With HSE06-D3(BJ)//r2SCAN+rVV10, we obtain for the reaction N2H4 → NHNH2* + H* (dissociative adsorption) on bare Si(100), with buckled dimers (p(2×2)) (1.18 nm² supercell) (remark: its k-points omit Γ, so the gap may be too wide) a calculated E_gap (thin slab, incl. surface states, before reaction) of 0.80 eV, an E_HOMO − E_vac of the slab before the reaction step of -5.51 eV, a slab LUMO energy relative to vacuum before the reaction step of -4.71 eV, a calculated electronic gap of the thin slab model with its surface states in the TS structure of 0.80 eV and a calculated band gap of the thin slab with adsorbed products (surface states included) of 0.71 eV.
With HSE06-D3(BJ)//r2SCAN+rVV10, we obtain for the etch step (*O)2Si(CH3)2 + HF(g) + HF(g) → (*O)SiF(CH3)2 + *OH + HF(g) (HF breaking the Si-O back bond, with a second HF as the proton's relay) on amorphous SiO2 surface bearing 4.1 Si-CH3 groups per square nanometer (Si center, neighbors before reaction O (1.64 Å), O (1.65 Å), C (1.84 Å) and C (1.85 Å), scission of the 1.65 Å bond, 1.45 nm² cell) (remark: may include the release of crowding strain; one patch of a glass that a learned potential made; one site of one small amorphous model) a calculated thin-slab band gap including surface states after the reaction step and removal of any gaseous product of 6.91 eV, a vacuum-referenced energy of the slab's highest occupied state after reaction and desorption of any volatile product of -8.02 eV and a lowest unoccupied orbital energy ε_LUMO of the slab relative to E_vac (post-step, any volatile product removed) of -1.11 eV.